Simulation summary

BEEF-vdW predicts that HfZrPb (P4/nmm) has an E_form of -0.04 eV per atom.
r2SCAN+D3(BJ) gives HRhTe2 (Pmn2_1) an E_form of -0.18 eV per atom.
AM05+SOC gives Cu2Ag (Fd-3m) (remark: doubtful: it includes the strain energy of another functional's geometry) an E_form of 0.07 eV per atom.
WC gives CaPb2SnTe4 (P2/m) an E_form of -0.66 eV per atom.
r²SCAN predicts that CaPtWO6 (P312) has an E_form of -2.01 eV per atom.
r²SCAN predicts that ZnGa2O4 (Imma) has an E_form of -1.95 eV per atom.
HSE predicts that Sc3PdGa2 (P4/mmm) (remark: doubtful: it includes the strain energy of another functional's geometry) has an E_form of -0.80 eV per atom.
SCAN predicts that ordered Ba0.5Sr0.5GeO3 (Fm-3m) has an E_form of -2.42 eV per atom.